Computed values

Crystal; Symmetry; Case; Theory; Remark; Substitution energy E_sub [eV]
Ag2GaGeTe4; I-4; Zn substituting for Ga, 1 in 4; r²SCAN+rVV10; doubtful: it includes the strain energy of another functional's geometry; -0.44
Mo4SSeTe6; P1; Sc substituting for Mo (site 2 of 4), 1 in 16; SevenNet-l3i5 (machine-learned potential); doubtful: it includes the strain energy of another functional's geometry; -1.87
Tl₂CaO₄; Cmcm; Ba_Ca, 1 out of 6; r²SCAN+SOC; doubtful: it includes the strain energy of another functional's geometry; 0.89
Ag₂Ti₃; I4/mmm; Pb_Ag, 1 out of 18; hybrid DFT (HSE06); doubtful: the cells may differ in a second way, such as a distortion that only some of them made, so their differences needn't come from the stated change; -0.44
SnSi₂Ge₃; P-4m2; Bi_Ge (site 2 of 4), 1 out of 12; TM; doubtful: it includes the strain energy of another functional's geometry; 1.38
Zr2NbPt9; P4/mmm; Cu substituting for Pt (site 2 of 4), 1 in 18; MACE-MPA-0 (machine-learned potential); -; 1.09
Ga₇P₂As₂Sb₃; P1; Zn_Ga (next to 4 Sb), 1 out of 14; DFT (LDA); doubtful: it includes the strain energy of another functional's geometry; 0.40
AuNiNb₆; Pm-3; Pt_Ni, 1 out of 4; DFT-PBEsol; -; -1.56
In₃Sr₉O₂; P-3; Ga_In (site 1 of 2), 1 out of 9; r²SCAN+SOC; -; 0.58
AlPtRuMo₅; Pmm2; Ag_Pt, 1 out of 4; MACE-MPA-0 (machine-learned potential); -; 1.92
Ni₂TiSi₃; I4/mmm; Cu_Ni (5-fold site), 1 out of 16; DFT-PBEsol; doubtful: it relaxed to a cell whose proportions differ from the given one's by over 8%; 1.53
Sr₃SiO₅; P4/ncc; Ir_Sr (6-fold site), 1 out of 12; MS-PBEl; doubtful: it includes the strain energy of another functional's geometry; 8.19
γ-MoC; P-6m2; Sn_Mo, 1 out of 18; hybrid DFT (HSE06); -; 5.70
ZnTe; F-43m; Rh substituting for Zn, 1 in 16; PET-OMat-S+D3(BJ) (machine-learned potential); -; 1.99
AsP₃; R3; Sb_As, 1 out of 18; hybrid DFT (HSE06); doubtful: it includes the strain energy of another functional's geometry; 0.24
Ca3Al3Si2NbO14; P321; Ga substituting for Al, 1 in 6; DFT (r2SCAN); -; 3.05
Cr₅V₃; Cmmm; Mn_V (site 1 of 2), 1 out of 12; PET-OMat-S (machine-learned potential); -; -0.07
wurtz-stannite ZnCu₂SiS₄; -; Sb_Cu, 1 out of 8; DFT (r2SCAN); -; 3.46
Ir₃La₂MgGe₄; C222; Sb_Ge (site 1 of 3), 1 out of 12; r²SCAN+SOC; doubtful: it includes the strain energy of another functional's geometry; 0.42
SnGa₄Sb₂Se; I-42m; S_Sb, 1 out of 8; MACE-MPA-0+D3(BJ) (machine-learned potential); -; -0.83
Fr₄TeO₅; I4; Ta_Te, 1 out of 4; DFT-PBEsol; doubtful: the cell's symmetry or starting geometry may have kept it from a lower structure; -4.80
La3CuGeS7; P63; Cl substituting for S (site 2 of 3), 1 in 14; SevenNet-0 (machine-learned potential); -; -0.53
Ni₂Pd₂TiHf₂Sb₄; P1; Co_Ni (site 1 of 2), 1 out of 6; DFT-PBEsol; -; 0.18
ZnLiKO₂; C2/m; Cd_Zn, 1 out of 6; DFT-PBEsol; -; 1.19